{"compound": "Sn2Pt2S3Se5", "space_group": "Pm, #6", "system": "freestanding sheet, 2 layers thick", "method": "rev-vdW-DF2", "remark": "doubtful", "IP [eV]": 5.70}
{"compound": "PdTe2 (palladium ditelluride)", "system": "(10-10)-oriented film, about 10 Å thick, with selenium in place of the outermost tellurium", "method": "PBEsol", "electronic density of states near the Fermi level (within about 0.2 eV) [states/eV per atom]": 0.399}
{"compound": "L11 NiCu(10-10) surface", "system": "5.1 Å thin film", "method": "MEAM (force field)", "surface energy [J m-2]": 1.59}
{"compound": "Mg3Se2S", "space_group": "Cmc21, #36", "method": "PBEsol", "volume [Å³ per atom]": 24.9}
{"compound": "Zn4S3Se", "space_group": "P3m1", "system": "(11-20) surface, 7.7 Å film", "method": "r2SCAN", "average distance from each atom to its closest neighbor [angstrom]": 2.289, "separation of the film's two opposite outermost atomic planes [angstrom]": 6.418, "shortest interatomic distance d_min [angstrom]": 2.239}
{"compound": "SnGe2(11-20) surface", "space_group": "P3m1, #156", "system": "hydrogen-terminated film, 6.3 Å thick", "method": "PBEsol", "IP [eV]": 4.59}
{"compound": "Cd3Zn2S5(010) surface", "space_group": "Cm, #8", "system": "8.1 Å thin film", "method": "r²SCAN+D3(BJ)", "remark": "doubtful: it includes the strain energy of another functional's geometry", "surface energy [J m-2]": 0.58}
{"compound": "Hg2SeTe", "space_group": "R3m, #160", "system": "Al dopant on a Hg site (next to 1 Se and 3 Te), substituted fraction x = 1/14", "method": "PBEsol", "substitution energy [eV]": -0.80}
{"compound": "Pb2SSe", "space_group": "R-3m", "system": "(11-20) surface, 6.5 Å film", "method": "PBE", "work function Φ [eV]": 4.33}
{"compound": "NiCu3", "space_group": "Cmmm, #65", "system": "neutral Cu-on-Ni antisite defect, 32-atom supercell, Cu-rich conditions", "method": "PBE", "remark": "doubtful: it includes the strain energy of another functional's geometry", "defect formation energy [eV]": 0.10}
{"compound": "Sb2SSeTe", "space_group": "R3m, #160", "system": "freestanding sheet, thickness 1 layer", "method": "LDA", "remark": "doubtful", "IP [eV]": 5.20}
{"compound": "Mg3ZnTe4", "space_group": "P-43m, #215", "system": "Cl dopant on a Te site, substituted fraction x = 1/16", "method": "r2SCAN", "cell parameter a [angstrom]": 6.378, "⟨d_NN⟩ (dopant site, 4-fold coordination) [angstrom]": 2.985, "change in cell volume per atom [%]": 0.128}